Nb3Ge–c-BN(110) interface
functional: r²SCAN with HSE06 band edges
remark: this method failed its lab check
n-SBH: 2.82 eV
p-SBH: 2.97 eV

monolayer W0.5Mo0.5Se2 stacked on monolayer HfSe2
functional: r²SCAN+rVV10 with HSE06 band edges
conduction band offset (W0.5Mo0.5Se2 relative to HfSe2): 1.038 eV

Fm-3m Cs2ZrCl6(110) on P42/mnm GeO2(100)
functional: r²SCAN+rVV10 with HSE06 band edges
valence band offset (Cs2ZrCl6 relative to GeO2): 1.44 eV
conduction band offset (Cs2ZrCl6 relative to GeO2): 2.62 eV

Ru(10-10)/monolayer MoSi2N4 junction
functional: r²SCAN+rVV10
unrelaxed separation energy per unit area: 0.568 J m⁻²
equilibrium interlayer distance deq: 2.734 Å
WF of the contact: 4.884 eV
sheet-induced vacuum level shift: -1.230 eV

hexagonal WC(10-10)/tetragonal GeO2(100)
functional: r²SCAN+rVV10
remark: this method failed a lab check: work of separation
work per unit area to separate the interface into two free surfaces: 1.33 J m⁻²

cubic PbSe(111) grown on trigonal La2O3(0001)
functional: r²SCAN+rVV10 with HSE06 band edges
valence band offset (PbSe relative to La2O3): 2.56 eV

α-Tl(0001)/tetragonal Ba2TiSi2O8(110)
functional: r²SCAN+rVV10
shortest interatomic distance across the interface: 2.44 Å

B1 NdTe(100) deposited on rhombohedral In6WO12(11-20)
functional: r²SCAN+rVV10 with HSE06 band edges
remark: this method failed a lab check: a barrier's change between two metals on one substrate; 4f levels left out
n-SBH: -0.29 eV
p-SBH: 4.01 eV

a-Ta2O5 on 4H-SiC
functional: r²SCAN with hybrid band edges
remark: a learned potential made the glass; this method failed a lab check: barrier for electrons
conduction band offset (barrier for electrons): 0.463 eV

F-43m InSb(100) on Aea2 Si2CN4(100)
functional: r²SCAN+rVV10
work per unit area to separate the interface into two free surfaces: 0.72 J m⁻²
shortest interatomic distance across the interface: 2.09 Å
interface dipole Δ: -1.09 eV

β-TeO3(10-11)/orthorhombic SrCaSi(100)
functional: r²SCAN+rVV10
work per unit area to separate the interface into two free surfaces: 7.77 J m⁻²
shortest interatomic distance across the interface: 1.70 Å
interface dipole Δ: 6.28 eV

SiO2(amorphous)/HfO2(largely crystalline) with a layer of 75% Sr–25% Mg mixed oxide
functional: r2SCAN
remark: a learned potential made the glass
Vt shift: -1.016 V
change in thickness on adding the layer: 2.230 Å
ΔE per cation vs. crystalline oxide: -0.839 eV

a-Ti0.7Sc0.3O1.85 on GaN
functional: r²SCAN with hybrid band edges
remark: a learned potential made the glass
valence band offset (barrier for holes): 0.907 eV

Fm-3m NiSi2(111) on R-3m KNdTe2(10-14)
functional: r²SCAN+rVV10
shortest interatomic distance across the interface: 2.62 Å
interface dipole Δ: 0.63 eV

tetragonal MgF2(101)/face-centered cubic Rh(111)
functional: r²SCAN+rVV10
remark: this method missed its lab check
normal component of the film's electronic dielectric tensor: 1.98

interfacial bismuth impurity on silicon lattice sites, NiSi(001) on Si(001), 1.12 × 10¹⁴ atoms per square centimeter
functional: r2SCAN
remark: a lone dopant may differ; an idealized interface; this method failed its lab check
electron Schottky barrier height: 0.57 eV
barrier height for hole injection from the contact: 0.21 eV

chalcopyrite CuInTe2(110) grown on rhombohedral RbPrSe2(10-14)
functional: r²SCAN+rVV10 with HSE06 band edges
remark: 4f levels left out
valence band offset (CuInTe2 relative to RbPrSe2): 1.24 eV
conduction band offset (CuInTe2 relative to RbPrSe2): -0.44 eV

Ge–Ga0.125Al0.875As heterointerface, strained to Ge (110)
functional: HSE06 + spin-orbit coupling
valence band offset (Ge relative to Ga0.125Al0.875As): 1.167 eV
computed Eg(Ge): 0.716 eV
computed Eg(Al0.875Ga0.125As): 1.959 eV

a-Hf0.5Sr0.5O1.29N0.14 on GaN
functional: dielectric-dependent PBE0
remark: a learned potential made the glass
computed Eg,ins: 4.723 eV

a-Mg0.6Zr0.4O1.4 on Ge7Sn
functional: r²SCAN with hybrid band edges
remark: a learned potential made the glass; this method failed its lab check
conduction band offset (barrier for electrons): 2.922 eV
valence band offset (barrier for holes): 3.078 eV

P63/mmc MoS2(0001) on R-3 Ba2BiSbO6(0001)
functional: r²SCAN+rVV10
work per unit area to separate the interface into two free surfaces: 0.30 J m⁻²
shortest interatomic distance across the interface: 3.20 Å
interface dipole Δ: 0.90 eV

NiAl(110)/YF3(001) (β-YF3 structure)
functional: r²SCAN+rVV10 with HSE06 band edges
n-SBH: 3.89 eV

orthorhombic AlInN2(110) [wurtzite (10-10)] grown on tetragonal Bi2O2Te(112)
functional: r²SCAN+rVV10 with HSE06 band edges
valence band offset (AlInN2 relative to Bi2O2Te): -1.37 eV

a-HfO2 with a largely disordered Ti3Ca overlayer
functional: r2SCAN
remark: a learned potential made the glass; this method failed its lab check
effective workfunction Φ_eff: 3.389 eV